First-principles data

r2SCAN+rVV10 run on trigonal Hg₂UF₆ (P3̄1m) finished: plasma frequency = 2.86 eV, rms Fermi velocity = 4.00 ×10⁵ m/s, resistivity times mean free path = 50.1 ×10⁻¹⁶ Ω m², lowest plasma frequency = 0.19 eV, highest plasma frequency = 3.50 eV, resistivity times mean free path along best axis = 33.5 ×10⁻¹⁶ Ω m²
r2SCAN run on hexagonal SrNi₃Ge₂ (P6₃/mmc) finished: plasma frequency = 4.75 eV, rms Fermi velocity = 5.75 ×10⁵ m/s, resistivity times mean free path = 13.6 ×10⁻¹⁶ Ω m², lowest plasma frequency = 1.09 eV, highest plasma frequency = 5.77 eV, resistivity times mean free path along best axis = 9.39 ×10⁻¹⁶ Ω m²
r2SCAN run on orthorhombic Ca₅Ag (Pnma) finished: plasma frequency = 2.54 eV, rms Fermi velocity = 3.01 ×10⁵ m/s, resistivity times mean free path = 24.8 ×10⁻¹⁶ Ω m², lowest plasma frequency = 2.47 eV, highest plasma frequency = 2.64 eV, resistivity times mean free path along best axis = 23.7 ×10⁻¹⁶ Ω m²
r2SCAN run on CaRh2Sn2 (I4/mmm) finished: plasma frequency = 4.10 eV, rms Fermi velocity = 6.49 ×10⁵ m/s, resistivity times mean free path = 19.8 ×10⁻¹⁶ Ω m², lowest plasma frequency = 3.61 eV, highest plasma frequency = 4.94 eV, resistivity times mean free path along best axis = 15.6 ×10⁻¹⁶ Ω m²
r2SCAN run on tetragonal Ba₂Pd₄Zn₃Ga (P4̄m2) finished: plasma frequency = 3.74 eV, rms Fermi velocity = 4.82 ×10⁵ m/s, resistivity times mean free path = 19.1 ×10⁻¹⁶ Ω m², lowest plasma frequency = 2.55 eV, highest plasma frequency = 4.20 eV, resistivity times mean free path along best axis = 15.4 ×10⁻¹⁶ Ω m²
r2SCAN run on tetragonal Fe₂CoPt₄Cu (P4mm) finished: plasma frequency = 6.36 eV, rms Fermi velocity = 5.75 ×10⁵ m/s, resistivity times mean free path = 8.65 ×10⁻¹⁶ Ω m², lowest plasma frequency = 5.48 eV, highest plasma frequency = 6.76 eV, resistivity times mean free path along best axis = 7.07 ×10⁻¹⁶ Ω m²
r2SCAN run on monoclinic Hf₂ZrNiPd₃As₄ (Pm) finished: plasma frequency = 0.92 eV, rms Fermi velocity = 2.23 ×10⁵ m/s, resistivity times mean free path = 144 ×10⁻¹⁶ Ω m², lowest plasma frequency = 0.61 eV, highest plasma frequency = 1.15 eV, resistivity times mean free path along best axis = 87.6 ×10⁻¹⁶ Ω m²
r2SCAN run on monoclinic Li₂CrZr₂S₆ (C2/m) finished: plasma frequency = 2.14 eV, rms Fermi velocity = 3.67 ×10⁵ m/s, resistivity times mean free path = 41.4 ×10⁻¹⁶ Ω m², lowest plasma frequency = 0.28 eV, highest plasma frequency = 2.65 eV, resistivity times mean free path along best axis = 27.4 ×10⁻¹⁶ Ω m²
r2SCAN run on trigonal VRuRh (P3m1) finished: plasma frequency = 3.36 eV, rms Fermi velocity = 3.08 ×10⁵ m/s, resistivity times mean free path = 16.5 ×10⁻¹⁶ Ω m², lowest plasma frequency = 2.91 eV, highest plasma frequency = 4.12 eV, resistivity times mean free path along best axis = 10.1 ×10⁻¹⁶ Ω m²
r2SCAN+rVV10 run on tetragonal SrAgTe₂ (I4/mmm) finished: plasma frequency = 4.40 eV, rms Fermi velocity = 14.1 ×10⁵ m/s, resistivity times mean free path = 35.8 ×10⁻¹⁶ Ω m², lowest plasma frequency = 0.08 eV, highest plasma frequency = 5.38 eV, resistivity times mean free path along best axis = 23.9 ×10⁻¹⁶ Ω m²
r2SCAN+rVV10 run on cubic Sc₄Bi₃ (I4̄3d) finished: plasma frequency = 1.15 eV, rms Fermi velocity = 1.99 ×10⁵ m/s, resistivity times mean free path = 78.4 ×10⁻¹⁶ Ω m², spin polarisation of current = 100 %
r2SCAN run on rhombohedral SrRh₂Zn (R3̄m) finished: plasma frequency = 2.57 eV, rms Fermi velocity = 2.95 ×10⁵ m/s, resistivity times mean free path = 24.3 ×10⁻¹⁶ Ω m², lowest plasma frequency = 1.26 eV, highest plasma frequency = 3.03 eV, resistivity times mean free path along best axis = 17.0 ×10⁻¹⁶ Ω m²
r2SCAN run on Eu4Cd2TlPb (P4/mmm) finished: plasma frequency = 2.23 eV, rms Fermi velocity = 3.14 ×10⁵ m/s, resistivity times mean free path = 36.3 ×10⁻¹⁶ Ω m², lowest plasma frequency = 2.17 eV, highest plasma frequency = 2.35 eV, resistivity times mean free path along best axis = 35.6 ×10⁻¹⁶ Ω m²
r2SCAN run on Yb2PtGe6 (Amm2) finished: plasma frequency = 3.66 eV, rms Fermi velocity = 4.23 ×10⁵ m/s, resistivity times mean free path = 17.5 ×10⁻¹⁶ Ω m², lowest plasma frequency = 2.02 eV, highest plasma frequency = 4.29 eV, resistivity times mean free path along best axis = 12.9 ×10⁻¹⁶ Ω m²
r2SCAN+rVV10 run on monoclinic PtSbS₄ (C2/m) finished: plasma frequency = 2.00 eV, rms Fermi velocity = 2.20 ×10⁵ m/s, resistivity times mean free path = 28.2 ×10⁻¹⁶ Ω m², lowest plasma frequency = 1.36 eV, highest plasma frequency = 2.28 eV, resistivity times mean free path along best axis = 21.8 ×10⁻¹⁶ Ω m²
r2SCAN run on tetragonal LaCuAgSn₂ (I4̄m2) finished: plasma frequency = 4.27 eV, rms Fermi velocity = 7.58 ×10⁵ m/s, resistivity times mean free path = 21.2 ×10⁻¹⁶ Ω m², lowest plasma frequency = 4.10 eV, highest plasma frequency = 4.36 eV, resistivity times mean free path along best axis = 19.9 ×10⁻¹⁶ Ω m²